Simulation summary

[r2SCAN+rVV10] Bi2AuBa in Cmcm: density of states at the Fermi level with spin-orbit coupling = 0.40 per eV per atom
[r²SCAN] Hf2SrS4 in Cmcm: theoretical E_gap = 0.00 eV
[r²SCAN] Ca6MgGa5 in Cmmm: CIE L* = 79, CIELAB a* = 4, b* coordinate in CIELAB colour space = -3, CIELAB chroma = 5
[HSE] Ba3F8 in Cm: theoretical smallest direct gap = 3.24 eV
[r2SCAN+U] MnCuK2Cl6 in I4/mmm: net magnetic moment μ = 0.40 μB/atom
[r²SCAN] Al3Pt2Y2 in C2/m: main component Vzz of the EFG tensor at Y = -7.40 ×10²¹ V/m², Y quadrupolar asymmetry parameter ηQ = 0.40
[r²SCAN] CrScC2 in P6_3/mmc: Sc 3d partial density of states at the Fermi level per eV per Sc atom = 0.37, Cr 3d partial density of states at the Fermi level per eV per Cr atom = 0.87, C 2p partial density of states at the Fermi level per eV per C atom = 0.093
[r²SCAN] InRh5Y6 in Immm: theoretical E_gap = 0.00 eV